Computed values

## aluminium nitride (space group P6_3mc), ordered alloy with C substituting for 1 of 8 Al atoms, wurtzite structure, neutral Al7CN8 cell of symmetry P3m1, in tension along [0001], other stresses relaxed
DFT-r2SCAN results
remark: run without spin, though a magnetic state lies lower at the highest stress
bond distance r_C–N (bond with the largest elongation, ε_tensile = 8.1%): 1.716 angstrom
bond distance r_C–N (bond with the largest elongation, ε_tensile = 8.4%): 1.769 angstrom